| compound | system | theory | result |
|---|---|---|---|
| initially bare Al(110), then modified (added F: 13.3 per nm²) | recoil ejection of F from the surface, kick along the outward normal to the F atom, which has 1 F-Al bond to the surface and is outermost, 0.90 nm² cell at 0 K, one trajectory after a recoil of 9.392 eV | r2SCAN molecular dynamics | restoring force on the fluorine atom at t = 5.65 fs 3.90 eV/Å; restoring force on the fluorine atom at t = 11.98 fs 3.87 eV/Å; restoring force on the fluorine atom at t = 18.04 fs 3.23 eV/Å; restoring force on the fluorine atom at t = 26.5 fs 1.96 eV/Å; restoring force on the fluorine atom at t = 36.17 fs 1.06 eV/Å; restoring force on the fluorine atom at t = 48.54 fs 0.47 eV/Å |
| initially clean Mo(110) surface with F at a coverage of 10.7 × 10¹⁴ cm⁻² | recoil ejection of F from the surface, outermost surface F, 2-fold coordinated to Mo, one run after a 5.576 eV kick straight out along the normal, lateral cell area 0.84 nm², 0 K | r2SCAN molecular dynamics | restoring force on the fluorine atom at t = 7.44 fs 3.31 eV/Å; restoring force on the fluorine atom at t = 16.38 fs 2.69 eV/Å; restoring force on the fluorine atom at t = 25.77 fs 1.81 eV/Å; restoring force on the fluorine atom at t = 40.13 fs 0.81 eV/Å; restoring force on the fluorine atom at t = 57.38 fs 0.20 eV/Å |